Within DFT (PBEsol), a neutral vacancy on the Ti sublattice (VTi) in ordered Zr0.5Ti0.5Si [#26] (32-atom supercell, elemental reference states) is found to have a defect formation energy of 3.62 eV.
Within DFT (PBEsol), a neutral As antisite on the In site (AsIn) (next to 3 As and 1 P) in Al3In2P2As3 [#8] (30-atom supercell, elemental reference states) (remark: doubtful: it includes the strain energy of another functional's geometry) is found to have a defect formation energy of 1.52 eV.
A neutral Si antisite on the Ge site (SiGe) in GeSi2N4 [#11] (28-atom supercell, elemental reference states) was studied in DFT (PBEsol) (remark: doubtful: it includes the strain energy of another functional's geometry), where its defect formation energy equals -2.34 eV.
A neutral vacancy on the S sublattice (VS) (site 4 of 4) in Zn4MgS4Se [#8] (30-atom supercell, elemental reference states) was studied in DFT-LDA (remark: doubtful: it includes the strain energy of another functional's geometry), where its defect formation energy equals 4.39 eV.
A neutral vacancy on the Si sublattice (VSi) (site 2 of 2) in Ge2Si [#156] (Ge-rich environment, 24 atoms per supercell) was studied in DFT-LDA (remark: doubtful: it includes the strain energy of another functional's geometry), where its defect formation energy equals 2.63 eV.
Within r2SCAN meta-GGA, a neutral vacancy on the Zn sublattice (VZn) (site 1 of 2) in ordered Cd0.5Zn0.5O [#156] (32-atom supercell, elemental reference states) is found to have a defect formation energy of 6.18 eV.
Within DFT (PBEsol), a neutral Hf-on-Ta antisite (site 1 of 2) in HfTa4C5 [C2/m] (30-atom cell, from the pure elements) is found to have a defect formation energy of -0.73 eV.
A neutral In vacancy in CuInSn2P4 [I-4] (32-atom cell, from the pure elements) was studied in DFT-LDA (remark: doubtful: it includes the strain energy of another functional's geometry), where its defect formation energy equals 3.24 eV.
Within MACE-MPA-0 (machine-learned potential), a neutral Sr antisite on the Sn site (SrSn) in Sn2Ag2Sr [#139] (25-atom supercell, elemental reference states) is found to have a defect formation energy of 0.65 eV.
A neutral vacancy on the Ge sublattice (VGe) in SnInLa4Ge4 [#83] (30-atom supercell, elemental reference states) was studied in PBE+D3(BJ) (remark: doubtful: it includes the strain energy of another functional's geometry), where its defect formation energy equals 1.74 eV.
A neutral vacancy on the Cu sublattice (VCu) in Cu2YBaO5 [#123] (36-atom supercell, elemental reference states) was studied in SevenNet-0 (machine-learned potential), where its defect formation energy equals 1.83 eV.
Within DFT (PBE), a neutral Mg antisite on the Zn site (MgZn) (site 1 of 2) in ordered Mg0.25Zn0.75O [#121] (32-atom supercell, elemental reference states) is found to have a defect formation energy of -2.43 eV.
Within DFT (PBEsol), a neutral vacancy on the Ir sublattice (VIr) in B2 IrLu (Ir-rich environment, 32 atoms per supercell) is found to have a defect formation energy of 1.42 eV.
A neutral W-on-Si antisite (next to 2 Mo, 5 Si and 3 Ta) in TaWMoSi6 [Cm] (27-atom cell, from the pure elements) was studied in PET-MAD-S 1.6 (machine-learned potential), where its defect formation energy equals 2.48 eV.
Within DFT (PBE), the neutral O self-interstitial (O_i) in rutile-type ruthenia (Ru-rich environment, 24 atoms per supercell) (remark: doubtful: it includes the strain energy of another functional's geometry) is found to have a defect formation energy of 4.88 eV.
Within MACE-MPA-0 (machine-learned potential), a neutral Ti-on-Hf antisite in HfTiSi4 [Amm2] (30-atom cell, from the pure elements) is found to have a defect formation energy of 0.16 eV.
A neutral Si vacancy in LuSi2 [P6/mmm] (36-atom cell, Si-rich) was studied in DFT (PBE), where its defect formation energy equals -0.78 eV.
Within PET-OMat-S (machine-learned potential), a neutral vacancy on the K sublattice (VK) in KBiF6 (potassium hexafluorobismuthate(V)) [#206] (32-atom supercell, elemental reference states) is found to have a defect formation energy of 7.18 eV.
Within TPSS, a neutral vacancy on the Cl sublattice (VCl) in LiCl (lithium chloride) [#71] (Cl-rich chemical potentials, 32 atoms per supercell, biaxial ε_∥ = +1.6% in (110)) (remark: doubtful: it includes the strain energy of another functional's geometry) is found to have a defect formation energy of 4.57 eV.
Within SevenNet-0 (machine-learned potential), a neutral vacancy on the Al sublattice (VAl) (3-fold site) in Al3ScC3 [#194] (42-atom supercell, elemental reference states) is found to have a defect formation energy of 4.97 eV.
A neutral Pt vacancy in fluorite-type PtAl2 [Fm-3m] (48-atom cell, Al-rich) was studied in r2SCAN meta-GGA, where its defect formation energy equals 0.97 eV.
Within rev-vdW-DF2, a neutral vacancy on the Ge sublattice (VGe) (site 2 of 2) in Sn3CGe2 [#156] (24-atom supercell, elemental reference states) (remark: doubtful: it includes the strain energy of another functional's geometry) is found to have a defect formation energy of 0.13 eV.
Within DFT-LDA, a neutral vacancy on the O sublattice (VO) (site 6 of 6) in ordered W0.5Mo0.5O3 [#6] (32-atom supercell, elemental reference states) (remark: doubtful: it includes the strain energy of another functional's geometry) is found to have a defect formation energy of 3.83 eV.
The neutral N self-interstitial (N_i) in wurtzite aluminium nitride (N-rich environment, 48 atoms per supercell) was studied in MACE-MPA-0 (machine-learned potential), where its defect formation energy equals 3.80 eV.
A neutral Ge vacancy in MgGeCS [Pmm2] (32-atom cell, from the pure elements) was studied in r2SCAN meta-GGA, where its defect formation energy equals 4.72 eV.
Within r2SCAN+rVV10, a neutral vacancy on the O sublattice (VO) in antifluorite sodium monoxide (O-rich environment, 48 atoms per supercell) is found to have a defect formation energy of 5.41 eV.
Within PBE+D3(BJ), a neutral Se antisite on the Te site (SeTe) in WSeTe [#187] (24-atom supercell, elemental reference states) is found to have a defect formation energy of -0.79 eV.
The neutral Cl self-interstitial (Cl_i) in CdI2-type anhydrous magnesium chloride (Mg-rich chemical potentials, 72 atoms per supercell, biaxial ε_∥ = +1% in (0001)) was studied in SevenNet-0+D3(BJ) (machine-learned potential), where its defect formation energy equals 3.96 eV.
Within DFT (PBEsol), a neutral vacancy on the Al sublattice (VAl) (site 3 of 3) in ordered Ga0.5Al0.5P [#8] (36-atom supercell, elemental reference states) is found to have a defect formation energy of 4.83 eV.
A neutral vacancy on the Ti sublattice (VTi) in NbTaTiC3 [#107] (30-atom supercell, elemental reference states) was studied in DFT-LDA, where its defect formation energy equals 6.50 eV.
A neutral vacancy on the Ga sublattice (VGa) (site 1 of 3) in ordered In0.25Ga0.75Se [#156] (32-atom supercell, elemental reference states) was studied in PBE+D3(BJ), where its defect formation energy equals 2.56 eV.
Within DFT (PBE), a neutral vacancy on the N sublattice (VN) (site 15 of 16) in ordered Si1.25Ge1.75N4 [#1] (28-atom supercell, elemental reference states) (remark: doubtful) is found to have a defect formation energy of 3.13 eV.